| compound | symmetry | case | theory | remark | result |
|---|---|---|---|---|---|
| SnGe7Te8 | R3m | lithium interstitial | a hydrogen-like model (on r2SCAN+rVV10's band mass) | a hydrogen-like estimate | donor transition level below the conduction band minimum 0.00 eV; depth of the deepest CTL from the closest band edge 0.00 eV |
| 4H-SnS2 | P63mc | substitutional yttrium impurity at the tin site | r2SCAN+rVV10, against HSE06's band edges | - | donor transition level below the conduction band minimum 1.40 eV; acceptor level above the VBM 0.75 eV; depth of the deepest CTL from the closest band edge 0.75 eV; defect PL peak position 1.05 eV; classical capture barrier 0.52 eV |
| c-BN | - | substitutional cobalt impurity at the boron site | r2SCAN, against HSE06's band edges | - | donor transition level below the conduction band minimum 4.07 eV; acceptor level above the VBM 2.78 eV; depth of the deepest CTL from the closest band edge 2.78 eV |
| indium sulfide In2S3 | I41/amd | substitutional zinc impurity at the indium site | r2SCAN, against HSE06's band edges | - | donor transition level below the conduction band minimum 0.96 eV; depth of the deepest CTL from the closest band edge 0.91 eV; dopant acceptor ionisation energy from the valence-band edge 0.91 eV |
| rhombohedral LaAlO3 | R-3c | interstitial Pd | r2SCAN, against HSE06's band edges | - | donor transition level below the conduction band minimum 1.78 eV; depth of the deepest CTL from the closest band edge 2.51 eV |
| barium tin sulfide BaSn2S3 | P21/m | copper interstitial | r2SCAN+rVV10, against HSE06's band edges | - | donor transition level below the conduction band minimum 0.55 eV; acceptor level above the VBM 1.34 eV; depth of the deepest CTL from the closest band edge 0.55 eV |
| calcium-ferrite-type CaGa2O4 | Pnma | Cu on Ga's site | r2SCAN, against HSE06's band edges | - | donor transition level below the conduction band minimum 4.10 eV; acceptor level above the VBM 2.48 eV; depth of the deepest CTL from the closest band edge 2.48 eV |
| NaBaSn | Imm2 | interstitial Ni | r2SCAN, against HSE06's band edges | - | donor transition level below the conduction band minimum 0.14 eV; depth of the deepest CTL from the closest band edge 0.01 eV |
| Th3P4-type Zr3N4 | - | hydrogen interstitial | a hydrogen-like model (on r2SCAN's band mass) | a hydrogen-like estimate | donor transition level below the conduction band minimum 0.00 eV; depth of the deepest CTL from the closest band edge 0.00 eV |
| lithium tantalum niobium oxide Li2TaNbO6 | R3 | lithium antisite on the niobium site | r2SCAN, against HSE06's band edges | - | donor transition level below the conduction band minimum 3.41 eV; acceptor level above the VBM 1.97 eV; depth of the deepest CTL from the closest band edge 1.97 eV |
| Zn3TeS2 | Cc | interstitial Zn | r2SCAN, against HSE06's band edges | - | donor transition level below the conduction band minimum 0.90 eV; depth of the deepest CTL from the closest band edge 0.90 eV |
| zinc-blende InP | - | nitrogen interstitial | r2SCAN, against HSE06's band edges | - | donor transition level below the conduction band minimum 0.68 eV; acceptor level above the VBM 1.34 eV; depth of the deepest CTL from the closest band edge 0.67 eV |
| wurtzite CdTe | P63mc | interstitial Cd | r2SCAN, against HSE06's band edges | - | donor transition level below the conduction band minimum 0.37 eV; depth of the deepest CTL from the closest band edge 0.77 eV |
| Al2Ge2O7 | C2/c | argon interstitial | r2SCAN, against HSE06's band edges | - | donor transition level below the conduction band minimum 4.88 eV; depth of the deepest CTL from the closest band edge 0.74 eV |
| Mg2Ge2As3P | C2 | tellurium interstitial | r2SCAN, against HSE06's band edges | - | donor transition level below the conduction band minimum 1.28 eV; acceptor level above the VBM 1.56 eV; depth of the deepest CTL from the closest band edge 0.49 eV |
| calcium gallium sulfide CaGa2S4 | P21/c | substitutional beryllium impurity at the gallium site | r2SCAN, against HSE06's band edges | - | donor transition level below the conduction band minimum 2.87 eV; acceptor level above the VBM 0.68 eV; depth of the deepest CTL from the closest band edge 0.68 eV; defect PL peak position 1.81 eV; classical capture barrier 0.78 eV |
| barium bismuth oxide BaBi2O4 | C2/m | oxygen interstitial | r2SCAN+rVV10, against HSE06's band edges | - | donor transition level below the conduction band minimum 2.77 eV; acceptor level above the VBM 1.80 eV; depth of the deepest CTL from the closest band edge 1.80 eV |
| Be2Si2AsP3 | C2 | interstitial Cu | a hydrogen-like model (on r2SCAN's band mass) | a hydrogen-like estimate | donor transition level below the conduction band minimum 0.05 eV; depth of the deepest CTL from the closest band edge 0.05 eV |
| Y3ScO6 | Ia-3 | Cr on Y's site | r2SCAN, against HSE06's band edges | - | donor transition level below the conduction band minimum 3.11 eV; acceptor level above the VBM 4.08 eV; depth of the deepest CTL from the closest band edge 2.25 eV; defect PL peak position 1.77 eV; classical capture barrier 0.58 eV |
| magnesium mercury cadmium sulfide MgHg2CdS4 | I-42m | copper interstitial | a hydrogen-like model (on r2SCAN+rVV10's band mass) | a hydrogen-like estimate | donor transition level below the conduction band minimum 0.01 eV; depth of the deepest CTL from the closest band edge 0.01 eV |
| Bi2Ge3O9 | P63/m | substitutional nitrogen impurity at the oxygen site | r2SCAN, against HSE06's band edges | - | donor transition level below the conduction band minimum 4.38 eV; depth of the deepest CTL from the closest band edge 1.61 eV; acceptor level above the VBM 1.61 eV; classical capture barrier 0.81 eV; acceptor-related emission peak energy 1.85 eV |
| strontium gallium oxide Sr3Ga2O6 | I4/mmm | substitutional copper impurity at the strontium site | r2SCAN, against HSE06's band edges | - | donor transition level below the conduction band minimum 1.66 eV; acceptor level above the VBM 2.45 eV; depth of the deepest CTL from the closest band edge 1.19 eV |
| lanthanum bismuth oxide La3BiO6 | R-3 | phosphorus interstitial | r2SCAN, against HSE06's band edges | - | donor transition level below the conduction band minimum 1.99 eV; acceptor level above the VBM 1.88 eV; depth of the deepest CTL from the closest band edge 1.88 eV |
| scandium hafnium oxide Sc4Hf3O12 | P-1 | substitutional iron impurity at the scandium site | r2SCAN, against HSE06's band edges | - | donor transition level below the conduction band minimum 4.67 eV; acceptor level above the VBM 3.49 eV; depth of the deepest CTL from the closest band edge 2.53 eV |
| Ga7BN8 | Cm | substitutional carbon impurity at the nitrogen site | r2SCAN, against HSE06's band edges | - | donor transition level below the conduction band minimum 2.92 eV; acceptor level above the VBM 1.20 eV; depth of the deepest CTL from the closest band edge 1.20 eV |
| hexagonal CdSe | - | carbon interstitial | r2SCAN, against HSE06's band edges | - | donor transition level below the conduction band minimum 0.28 eV; depth of the deepest CTL from the closest band edge 0.38 eV |
| CaSnTeO6 | P312 | copper interstitial | r2SCAN, against HSE06's band edges | - | donor transition level below the conduction band minimum 0.90 eV; depth of the deepest CTL from the closest band edge 2.29 eV |
| bismuth molybdenum oxide Bi2MoO6 | Aea2 | fluorine interstitial | r2SCAN, against HSE06's band edges | - | donor transition level below the conduction band minimum 1.99 eV; depth of the deepest CTL from the closest band edge 1.21 eV; acceptor level above the VBM 1.21 eV |
| M'-YTaO4 | - | substitutional molybdenum impurity at the tantalum site | r2SCAN, against HSE06's band edges | - | donor transition level below the conduction band minimum 2.49 eV; acceptor level above the VBM 4.09 eV; depth of the deepest CTL from the closest band edge 2.49 eV |
| barium lutetium oxide Ba3Lu2O6 | I4/mmm | lithium interstitial | a hydrogen-like model (on r2SCAN's band mass) | a hydrogen-like estimate | donor transition level below the conduction band minimum 0.03 eV; depth of the deepest CTL from the closest band edge 0.03 eV |
| monoclinic HfO2 | - | manganese interstitial | r2SCAN, against HSE06's band edges | - | donor transition level below the conduction band minimum 1.02 eV; acceptor level above the VBM 4.67 eV; depth of the deepest CTL from the closest band edge 2.16 eV |
| La4Bi2O9 | P1 | Zn on Bi's site | r2SCAN, against HSE06's band edges | - | donor transition level below the conduction band minimum 2.89 eV; acceptor level above the VBM 0.76 eV; depth of the deepest CTL from the closest band edge 0.76 eV |